First-principles data

| Compound | Space group | Case | Functional | V/N [A^3/atom] |
|---|---|---|---|---|
| MnFe₂Co₈Ni | Cmm2 | - | MEAM (force field) | 11.3 |
| Mg3ZnS2Se2 | I4/mmm | +1.5% uniaxial strain along [100] | GGA-PBE | 19.2 |
| W₂MoVS₈ | Pmm2 | - | GFN1-xTB (tight binding) | 16.5 |
| GaAlAs₂ | P4̄m2 | - | r²SCAN+D3(BJ) | 22.6 |